First-principles data

An In atom (bonded to 5 O; 2.88 Å from the defect) at an O vacancy holding one H (charge +1; as H on metal; the missing O was bonded to 3 In and 1 Zn; nearest metals Zn at 1.8 Å, In at 2.2 Å, In at 2.3 Å, In at 2.8 Å and In at 2.9 Å) in amorphous InZnO_x (In/Zn = 1/1) was studied in r2SCAN meta-GGA (remark: not checked against measurements; a learned potential made the glass; without the cell's charged background, about 0.2 eV higher per unit of positive charge; with the core hole its sign may differ), where its In 1s binding energy shift without final-state effects, relative to the In average in the defect-free film equals -0.11 eV and its In 1s binding energy shift in the initial-state approximation, relative to the same atom without the defect equals 0.03 eV.
The Cu-P pair (Cu on Mo's site and P on Mo's site) in Mo (Im-3m) (108-site supercell, 4.45 Å apart, on lattice sites 4.46 Å apart, sharing 2 host neighbours) was studied in r2SCAN meta-GGA, where its minimum P-Mo distance equals 2.72 Å and its distance of the phosphorus atom from its nominal lattice position equals 0.00 Å.